We ran r2SCAN+rVV10 on Ni₄SnSiO₈ (F4̄3m) (8 GPa) and found that its volume per atom is 10 Å³/atom.
When V₂AlZn₅ (C222) is calculated with AM05, the calculated band gap is 0.0 eV.
When Sn₂Pb₃S₃Se₂ (R3̄m) is calculated with PET-MAD-S 1.6 (machine-learned potential), the single-crystal elastic constant C44 is 39.70 GPa, the νH is 0.291, the polycrystalline longitudinal sound velocity is 3.555 km/s, the polycrystalline shear wave velocity is 1.931 km/s and the θD from the mean sound velocity is 213.6 K.
When Mg₂Cd₃ZnTe₆ (C222) is calculated with PBEsol, the frequency of the lowest Γ-point optical mode (negative values denote imaginary frequencies) is 36.76 cm-1.